formula & symmetry & case & method & remark & result \\
\hline
S10Sn2Ti2Zr & C2/m, No. 12 & - & SOGGA & - & hole effective mass m_h* harmonically averaged over directions 0.941 m0 \\
Rb2PdCl3I & Amm2 & - & LAK & doubtful & hole effective mass m_h* harmonically averaged over directions 1.841 m0 \\
BaCd2Rb2S2Se2 & Cm, No. 8 & - & r2SCAN meta-GGA & doubtful & hole effective mass m_h* harmonically averaged over directions 1.090 m0 \\
BiSbSe3 & Pmn21, No. 31 & freestanding sheet, 2-layer-thick film & r2SCAN+D4 & - & hole effective mass m_h* harmonically averaged over directions 0.704 m0 \\
AgCdCuI4 & C2, No. 5 & - & GFN1-xTB (tight binding) & - & hole effective mass m_h* harmonically averaged over directions 0.841 m0; ΔH_mix relative to Ag2CdI4 (I-42m) and Cu2CdI4 (I-42m) -7.599 meV per atom \\
Ba3O2S3Si & Cmm2, No. 35 & - & PBEsol+D4 & doubtful & hole effective mass m_h* harmonically averaged over directions 0.623 m0 \\
Ge4SSe3 & P21/m & sheet, 1 layer & r2SCAN+rVV10 & doubtful: it relaxed to a cell whose proportions differ from the given one's by over 8% & hole effective mass m_h* harmonically averaged over directions 0.323 m0 \\
Bi2SeO6 & Ccce & - & DFT (PBEsol) & doubtful & hole effective mass m_h* harmonically averaged over directions 1.569 m0 \\
AlGa2In2N7Sc2 & Cm, No. 8 & - & TPSS & doubtful & hole effective mass m_h* harmonically averaged over directions 0.921 m0 \\
Se8Si3Sn & C2, No. 5 & - & BEEF-vdW & doubtful & hole effective mass m_h* harmonically averaged over directions 0.691 m0 \\
GaB4AsP3Sb & P1 & - & DFT (PBEsol) & - & hole effective mass m_h* harmonically averaged over directions 0.315 m0; ΔH_mix relative to GaB4P4Sb (I-4) and GaB4As4Sb (I-4) 1.828 meV per atom \\
C3N6Sc2 & R32, No. 155 & - & r2SCAN meta-GGA & - & hole effective mass m_h* harmonically averaged over directions 0.920 m0; polycrystalline shear modulus in the Voigt-Reuss-Hill approximation 33.61 GPa; VRH-averaged elastic modulus E 90.31 GPa; stiffness matrix element C11 100.2 GPa; stiffness matrix element C12 54.88 GPa; stiffness matrix element C13 92.46 GPa \\
K2Sr2STe2 & Immm & - & BEEF-vdW & - & hole effective mass m_h* harmonically averaged over directions 0.514 m0 \\
KNbO9Rb2Ta2 & P3m1, No. 156 & - & r2SCAN meta-GGA & doubtful & hole effective mass m_h* harmonically averaged over directions 1.503 m0 \\
BiCl6CuTl & C2, No. 5 & - & r2SCAN meta-GGA & - & hole effective mass m_h* harmonically averaged over directions 1.213 m0; highest spin magnetic moment among all atomic sites 0.576 μB \\
CdRb2SnTe4 & I-42m, No. 121 & - & r2SCAN meta-GGA & - & hole effective mass m_h* harmonically averaged over directions 0.758 m0 \\
AsCs2F5 & I4mm, No. 107 & - & MS-PBEl & doubtful & hole effective mass m_h* harmonically averaged over directions 8.653 m0 \\
At2Br & C2 & - & rev-vdW-DF2 & doubtful & hole effective mass m_h* harmonically averaged over directions 1.411 m0 \\
F6PbSr2 & Immm, No. 71 & - & r2SCAN meta-GGA & - & hole effective mass m_h* harmonically averaged over directions 3.166 m0; polycrystalline shear modulus in the Voigt-Reuss-Hill approximation 31.43 GPa; VRH-averaged elastic modulus E 82.88 GPa; ν (Hill average) 0.319; polycrystalline P-wave velocity 4.623 km/s; transverse sound velocity v_t of the polycrystalline aggregate 2.385 km/s \\
AlN5Sc2Y2 & C2/m, No. 12 & - & TASK & - & hole effective mass m_h* harmonically averaged over directions 0.434 m0 \\
AsBa3Na3Sb2 & P-62m, No. 189 & - & DFT (PBEsol) & - & hole effective mass m_h* harmonically averaged over directions 0.235 m0; polycrystalline shear modulus in the Voigt-Reuss-Hill approximation 19.82 GPa; VRH-averaged elastic modulus E 48.74 GPa; stiffness matrix element C11 50.62 GPa; stiffness matrix element C12 16.73 GPa \\
ZrSnSe4 & Cmc21 & - & MS-PBEl & - & hole effective mass m_h* harmonically averaged over directions 0.466 m0 \\
CdMg3P3Rb & Pmm2, No. 25 & - & DFT (PBEsol) & doubtful & hole effective mass m_h* harmonically averaged over directions 0.862 m0 \\
O8SiSn3 & P3m1, No. 156 & - & r2SCAN meta-GGA & - & hole effective mass m_h* harmonically averaged over directions 3.004 m0 \\